Computed values

According to PBEsol on r2SCAN geometries, slip by 1/2[1-10] on the (111) plane in C [Fd-3m] (in the shuffle set, under 3% compressive strain along the plane's normal, counting the work against that constant stress) (remark: not checked against measurements) has an unstable stacking fault energy γ_usf with in-plane relaxation also allowed of 9922 mJ/m². According to transition-state theory on HSE06-D3(BJ)//r2SCAN+rVV10, the reaction N-H* + Hf(NMe2)4 → N-Hf(NMe2)3* + HNMe2 (first ligand exchange) on GaN(10-10), outermost Ga atoms each bonded to one NH2, outermost N atoms each bonded to one H (0.99 nm² cell) (remark: r2SCAN+rVV10 missed its lab check on barriers) has a log10(k/s⁻¹) from the adsorbed state at 100 °C of 4.6, a log10(k/s⁻¹) from the adsorbed state at 200 °C of 6.1, a log10(k/s⁻¹) from the adsorbed state at 300 °C of 7.2 and a log10(k/s⁻¹) from the adsorbed state at 400 °C of 7.9. At the RPBE on r2SCAN geometries level, an Rh atom occupying an Ru site in amorphous Ru50Zr50 (mean over sites) (remark: not checked against measurements; a learned potential made the glass; sites were chosen for an easy hop of the host's atom) shows a dopant–vacancy pair binding energy, adjacent Ru vacancy, positive if attractive of 0.00 eV and a vacancy-mediated migration barrier into an adjacent Ru vacancy of 0.86 eV. According to LC-ωPBE-D3(BJ)/SMD//B3LYP-D4, H3PO4-promoted Si–N hydrolysis of the silicon nitride model cluster Si(NH2)3-N(SiH3)2 in water (3 further explicit waters, etchant at 1 mol/L, associative path) (remark: this method missed its lab check) has a ΔG of the reactant complex vs. separated reactants (25 °C) of -5.0 kJ mol⁻¹, a ΔG‡(TS1) vs. separated reactants (Si–O formation, 25 °C) of 5.8 kJ mol⁻¹, a relative free energy ΔG of the adduct IM1 at 25 °C (separated reactants taken as zero) of -15.9 kJ mol⁻¹, a G(TS2, 2 H transfers) − G(separated reactants) at 25 °C of -13.1 kJ mol⁻¹, a relative free energy at 25 °C of the adduct formed as the second intermediate, with the sum of the isolated reactants set to zero of -70.1 kJ mol⁻¹ and a ΔG(INT3, adduct) vs. separated reactants at 25 °C of -51.8 kJ mol⁻¹. According to ωB97M-V//ωB97X-D3(BJ), gaseous AlCl2(NEtMe) (name: dichloro(ethylmethylamido)aluminium) has an Al 3s character of the added electron's orbital in the geometry-optimised anion of 33 %, an Al 3p character of the added electron's orbital in the geometry-optimised anion of 32 %, a Cl 3p character of the added electron's orbital in the geometry-optimised anion of 14 %, a N 2p character of the added electron's orbital in the geometry-optimised anion of 8 %, a residual weight of the relaxed anion's extra-electron orbital after projecting out the occupied free-atom shells of 8 % and a √⟨r²⟩ of the excess-electron orbital at the anion's equilibrium structure of 2.2 Å. According to ωB97X-D3(BJ), gaseous RhH(PF3)2⁻ (doublet, anion of: hydridobis(trifluorophosphine)rhodium) has an interatomic distance d(Rh-H) of 1.620 Å, a center–ligand internuclear distance R(Rh–P) of 2.121 Å, a smallest ∠(H–Rh–P) of 92 deg, a widest angle at rhodium between Rh–H and Rh–P bonds of 93 deg and a θ(P–Rh–P) of 128 deg. At the RPBE level, SiO2 [P3121] (α-quartz structure, in uniaxial strain normal to (11-20), lateral lattice held) (remark: not checked against measurements; the crystal gives way abruptly) shows a uniaxial-strain ideal strength σ_ideal at the first Cauchy stress maximum of 36.4 GPa and an engineering tensile strain at peak stress of 25.5 %. According to B3LYP-D4/C-PCM, the aqueous cleavage of the Si-N bond of Si(NH2)3-NHCH3 (a cluster model of SiCN) by H3PO4 (3 further explicit waters, etchant at 1 mol/L, associative path) (remark: this method missed its lab check; probably overstates the barrier, as another protonated group would leave first; ωB97M-V's Si-N barriers are far below those from measured etch rates) has a Gibbs free energy at 25 °C of the upper point relative to the lower point (points taken from the ωB97M-V barrier) of 58.6 kJ mol⁻¹.